Simulation summary

* GaInO$_3$ II: HSE06 hybrid DFT computed energy band gap 3.2 eV; vs experiment: GaInO3 (β-Ga2O3 type, C2/m): band gap 3.3 eV (approximate)
* LaSbN2I2 (Pmm2), at 1 GPa: vdW-DF computed energy band gap 0.0 eV